Q: What does RPBE on r2SCAN+rVV10 geometries give for one Re atom on free-standing monolayer 1H-MoS2 with a 21.8° tilt boundary of pentagons and heptagons, with Mo-Mo bonds (remark: the same calculation in r2SCAN+rVV10 missed its lab check; the saddle is unconfirmed)?
A: The energy relative to an adatom on the pristine sheet (at the transition state for passing through) is -3.34 eV.